Formula  Symmetry  Functional  Remark  Result  observed
monoclinic tin  #11  PBEsol  without LO-TO splitting  highest phonon wavenumber at q = 0 (without LO–TO splitting) 199 cm-1  Sn (β-Sn, I41/amd): highest zone-centre phonon = 132.5 cm⁻¹ (Γ5 mode, neutron scattering)
hexagonal Ba3B2Ti3O12  #189  DSH  -  theoretical E_g 5.09 eV  -